DFT results

| formula | space group | functional | result |
|---|---|---|---|
| BGaNa2O4 | I-4 | r2SCAN | density 3.74 g/cm3; ΔE vs. competing phases 48 meV per atom; cohesive energy per atom 5.02 eV atom⁻¹ |
| Nb6OsPd | Pm-3 | r2SCAN | density 10.32 g/cm3; ΔE vs. competing phases 14 meV per atom; cohesive energy per atom 6.59 eV atom⁻¹; density of states at the Fermi level 0.69 per eV per atom |
| In2ScSe4 | R-3m | optB86b-vdW | density 5.08 g/cm3; ΔE vs. competing phases 95 meV per atom; density of states at the Fermi level 0.56 per eV per atom |
| IrZn4 | I4/m | PBEsol | density 11.09 g/cm3; ΔE vs. competing phases 36 meV per atom; density of states at the Fermi level 0.32 per eV per atom |